Calculated properties

Crystal, Case, Theory, Shortest center-to-ligand Hf-C distance [Å], Longest Hf–C distance from the central atom to a ligand [Å], Shortest center-to-ligand Hf-N distance [Å], Longest Hf–N distance from the central atom to a ligand [Å], θ_min(N–Hf–N) [degrees], Largest N–Hf–N bond angle [degrees]
gaseous Hf(allyl)(NMe2)3⁺, "doublet, cation of: (allyl)tris(dimethylamido)hafnium", ωB97X-D3(BJ), 2.406, 2.476, 2.003, 2.229, 98, 117